According to DFT-PBEsol, neutral interstitial Fr (Fr(i)) in FrHO (#36) (supercell size: 36 atoms, reference: pure elements) has an energy of formation of 4.60 eV.
According to optB88-vdW, neutral interstitial Sr (Sr(i)) in SrSe2 (#15) (Se-rich limit, 24-atom supercell) (remark: doubtful: it includes the strain energy of another functional's geometry) has an energy of formation of 2.94 eV.
According to PET-OMat-S (machine-learned potential), a neutral H vacancy (V(H)) in KRb2TeH (#123) (supercell size: 40 atoms, reference: pure elements) has an energy of formation of 0.97 eV.
According to PET-MAD-S 1.6 (machine-learned potential), a neutral F vacancy (V(F)) (2-fold site) in PdHF6 (#12) (supercell size: 32 atoms, reference: pure elements) (remark: doubtful: it includes the strain energy of another functional's geometry) has an energy of formation of 2.29 eV.
At the HSE06+D3(BJ) level, a neutral Zr vacancy (V(Zr)) in ZrBr2I2 (#2) (supercell size: 30 atoms, reference: pure elements) (remark: doubtful: it includes the strain energy of another functional's geometry) shows an energy of formation of 7.96 eV.
At the PET-MAD-S 1.6 (machine-learned potential) level, a neutral Ge vacancy (V(Ge)) (site 1 of 3) in AgIr3Sr2Ge4 (#21) (supercell size: 30 atoms, reference: pure elements) shows an energy of formation of 2.15 eV.
At the DFT-HSE06 level, neutral Ge on the Cu site (Ge(Cu)) in CuSrGe (#194) (supercell size: 24 atoms, reference: pure elements) (remark: doubtful: it includes the strain energy of another functional's geometry) shows an energy of formation of -1.13 eV.
At the PET-OMAD-S (machine-learned potential) level, a neutral Zr vacancy (V(Zr)) in SnCuZr (#186) (supercell size: 36 atoms, reference: pure elements) shows an energy of formation of 1.69 eV.
At the PET-OMat-S (machine-learned potential) level, a neutral Ge vacancy in LaCoGe (P4/nmm) (24-atom cell, from the pure elements) shows an energy of formation of 2.90 eV.
At the r2SCAN+SOC level, a neutral Ti-on-V antisite (site 1 of 2) in TiV5Sb2 (P-4m2) (32-atom cell, from the pure elements) (remark: doubtful: it includes the strain energy of another functional's geometry) shows an energy of formation of -0.06 eV.
At the PET-MAD-S 1.6 (machine-learned potential) level, a neutral Cu vacancy (V(Cu)) in L13 CuPt3 (Pt-rich limit, 32-atom supercell) shows an energy of formation of 0.44 eV.
At the DFT-r2SCAN level, a neutral Si interstitial in Ge3Si3N8 (P-6) (28-atom cell, from the pure elements) shows an energy of formation of 3.14 eV.
According to DFT-PBEsol, a neutral Sb interstitial in K2Pb2AsSb (P3m1) (24-atom cell, from the pure elements) has an energy of formation of 1.48 eV.
According to DFT-HSE06, the neutral O interstitial (O(i)) in Pd3Ir (#139) (Ir-rich limit, 32-atom supercell) (remark: doubtful: it includes the strain energy of another functional's geometry) has an energy of formation of 1.30 eV.
According to WC, the neutral H interstitial (H(i)) in CrLaP2O8 (#147) (supercell size: 36 atoms, reference: pure elements) (remark: doubtful: it includes the strain energy of another functional's geometry) has an energy of formation of 1.35 eV.
At the MACE-MPA-0 (machine-learned potential) level, neutral interstitial In (In(i)) in In4Ba3Ge2 (#12) (supercell size: 27 atoms, reference: pure elements) shows an energy of formation of 0.82 eV.
According to DFT-HSE06, a neutral Ge vacancy (V(Ge)) (6-fold site) in PtIrGe2 (#11) (supercell size: 32 atoms, reference: pure elements) (remark: doubtful: it includes the strain energy of another functional's geometry) has an energy of formation of 3.32 eV.
According to rev-vdW-DF2, the neutral B interstitial (B(i)) in NbTi4HfN6 (#6) (supercell size: 24 atoms, reference: pure elements) (remark: doubtful: it includes the strain energy of another functional's geometry) has an energy of formation of 5.67 eV.
According to DFT-r2SCAN, neutral Hf on the Zn site (Hf(Zn)) in InZnHf4N2 (#187) (supercell size: 32 atoms, reference: pure elements) has an energy of formation of 1.09 eV.
At the DFT-HSE06 level, a neutral Ga vacancy (V(Ga)) (next to 1 Ga and 2 Si) in Ga4Ba3Si2 (#12) (supercell size: 27 atoms, reference: pure elements) (remark: doubtful: it includes the strain energy of another functional's geometry) shows an energy of formation of 1.92 eV.
According to DFT-PBEsol, a neutral In vacancy (V(In)) (site 2 of 2) in Al3GaIn2N6 (#6) (supercell size: 24 atoms, reference: pure elements) has an energy of formation of 6.01 eV.
According to DFT-PBEsol, a neutral Mo vacancy (V(Mo)) in MoW3Nb2C6 (#25) (supercell size: 48 atoms, reference: pure elements) has an energy of formation of 5.53 eV.
According to DFT-PBEsol, a neutral Zn vacancy (V(Zn)) (site 3 of 3) in Zn6CdMgS8 (#111) (supercell size: 32 atoms, reference: pure elements) has an energy of formation of 4.12 eV.
According to DFT-r2SCAN, a neutral Se vacancy (V(Se)) in Zn3SSeTe (#44) (supercell size: 30 atoms, reference: pure elements) (remark: doubtful: it includes the strain energy of another functional's geometry) has an energy of formation of 3.79 eV.
According to rVV10, a neutral Se vacancy (V(Se)) (site 3 of 4) in TaHf3Se8 (#164) (supercell size: 36 atoms, reference: pure elements) has an energy of formation of 3.50 eV.
At the r2SCAN+rVV10+SOC level, neutral interstitial Rh (Rh(i)) in RhLaC2 (#76) (supercell size: 32 atoms, reference: pure elements) (remark: doubtful: it includes the strain energy of another functional's geometry) shows an energy of formation of 1.58 eV.
According to MACE-MPA-0 (machine-learned potential), a neutral Fe vacancy (14-fold site) in UFe5Si3 (P4/mmm) (36-atom cell, from the pure elements) has an energy of formation of 1.68 eV.
At the DFT-HSE06 level, a neutral Y vacancy in Y2PdCu3Ga4 (P-4m2) (30-atom cell, from the pure elements) (remark: doubtful: it includes the strain energy of another functional's geometry) shows an energy of formation of 4.14 eV.
According to DFT-r2SCAN, a neutral Ru vacancy (V(Ru)) in Ir7Ru (#225) (Ir-rich limit, 32-atom supercell) has an energy of formation of 1.27 eV.
According to DFT-r2SCAN, a neutral In vacancy (next to 1 As and 3 P) in In4P3As (Pmm2) (32-atom cell, from the pure elements) has an energy of formation of 4.74 eV.
According to HSE06+D3(BJ), neutral interstitial Hf (Hf(i)) in SnTi2HfS8 (#10) (supercell size: 24 atoms, reference: pure elements) (remark: doubtful: it includes the strain energy of another functional's geometry) has an energy of formation of -3.02 eV.
At the PET-MAD-S 1.6 (machine-learned potential) level, a neutral Si vacancy (V(Si)) in a sheet of Hf2SiAsTe2 (supercell size: 54 atoms, reference: pure elements) shows an energy of formation of 0.57 eV.